{"formula": "trigonal AuCu2InSn4", "sg": "P-3m1, #164", "xc": "DFT (PBEsol)", "calculated energy band gap [eV]": 0.00}
{"formula": "Mn2Ir2Ni5", "sg": "C2/m", "xc": "MACE-MPA-0 (machine-learned potential)", "Debye temperature derived from elastic moduli [K]": 410.9}